First-principles data

Pnma BaCu<sub>2</sub>Se<sub>2</sub>(001) on a F-43m CdTe(110) substrate
functional: r2SCAN+rVV10
separation work: 0.605 J/m^2
minimum atom–atom distance between film and substrate: 2.47 Å
interface dipole (ID): 0.286 eV

Pm-3m HoTl(110) on an Im-3m W(100) substrate, lattice match 4
functional: r2SCAN+rVV10
separation work: 3.92 J/m^2
minimum atom–atom distance between film and substrate: 2.93 Å
Φ(film) − Φ(substrate): -0.551 eV

Pnma NaMgF3(001) on Ima2 Ca2Ga2O5(010)
functional: r2SCAN+rVV10
separation work: 1.68 J/m^2
minimum atom–atom distance between film and substrate: 1.94 Å
interface dipole (ID): -0.527 eV

Pm-3m VTc(110) on a R-3c Ba<sub>3</sub>W<sub>2</sub>O<sub>9</sub>(01-12) substrate
functional: r2SCAN+rVV10
remark: this method failed a lab check: work of separation
separation work: 1.22 J/m^2

Fm-3m Co<sub>2</sub>MnSi(211) on a C2/m As<sub>2</sub>Te<sub>3</sub>(100) substrate
functional: r2SCAN+rVV10
remark: this method failed a lab check: work of separation
separation work: 1.62 J/m^2

Fm-3m RbCl(100) on a F-43m InSb(100) substrate
functional: r2SCAN+rVV10
separation work: 0.308 J/m^2
minimum atom–atom distance between film and substrate: 2.81 Å
interface dipole (ID): -1.08 eV

Pm-3m Ni<sub>3</sub>Si(111) on a P6<sub>3</sub>/mmc MoSe<sub>2</sub>(0001) substrate, lattice match 2
functional: r2SCAN+rVV10
remark: this method failed a lab check: work of separation
separation work: 1.06 J/m^2

P3<sub>1</sub>21 GeO<sub>2</sub>(10-10) on a P31c Si<sub>3</sub>N<sub>4</sub>(10-10) substrate
functional: r2SCAN+rVV10
separation work: 3.04 J/m^2
minimum atom–atom distance between film and substrate: 1.62 Å
interface dipole (ID): -0.384 eV